CaCu3Si [I4mm] by r²SCAN+SOC → volume 16.2 Å³/atom